Calculated properties

According to r2SCAN on r2SCAN+rVV10 geometries, a free-standing HfO2 slab (parent phase: polar orthorhombic Pca21, orientation: (001), cation layers: 6) (P along c, adsorption of 1 OH⁻ on the P+ surface and 1 H⁺ on the P− surface per 26 Å²) (remark: not checked against measurements; sensitive to the arrangement of H) has a vacuum level step across the film (positive-polarization side minus negative-polarization side) of 0.09 eV.

At the LDA on r2SCAN+rVV10 geometries level, a free-standing (001) film of 6 cation layers cut from polar orthorhombic (Pca21) ZrO2 (polar axis c, with 4 H2O taken up on each face per 27 Å² cell, faces named by its polarization as cut) (remark: not checked against measurements; the film left that phase as it relaxed, and what it became depends on the search; some molecules are loosely bound and turn easily; sensitive to the arrangement of H) shows a vacuum level step across the film (positive-polarization side minus negative-polarization side) of -1.55 eV.

At the PBEsol on r2SCAN+rVV10 geometries level, a free-standing (101) film of 8 cation layers cut from polar orthorhombic (Pca21) Hf0.5Zr0.5O2 (polar axis c, Hf and Zr in alternate planes, with 1 H2O taken up on each face per 37 Å² cell) (remark: not checked against measurements; it may have no barrier to the lower form; sensitive to the arrangement of H; only metastable) shows a vacuum level step across the film (positive-polarization side minus negative-polarization side) of -1.71 eV.

At the r2SCAN+rVV10 level, a free-standing wurtzite (P6_3mc) AlN(0001) slab with 6 cation layers (2×2 in-plane supercell, A = 33 Å², 4 OH⁻ added to the positive termination and an equal number of H⁺ to the negative one) (remark: not checked against measurements; unsure, as the film's gap is nearly or fully closed in r2SCAN+rVV10; sensitive to the arrangement of H) shows a vacuum level step across the film (positive-polarization side minus negative-polarization side) of 2.15 eV.